According to PW91, copper(I) chromite in C2/m (-0.5% (001) biaxial strain) has a net magnetic moment of 0.00 μB/atom.
At the HSE06@PBE level, SiGe5 in I-4m2 (at 4.5 gigapascals) shows a calculated band gap of 0.89 eV.
According to optB88-vdW, HfW2CN2 in P3m1 (at the lattice parameters of HfNb2CN2) has a density of states within about 0.2 eV of the Fermi level of 0.506 states/eV per atom.
At the GGA-PBEsol level, In6As3SbP2 in P31m (-1% uniaxial deformation along [0001]) shows an energy relative to the unstrained cell of 0.835 meV/atom and a uniaxial stress, positive in tension of -0.935 GPa.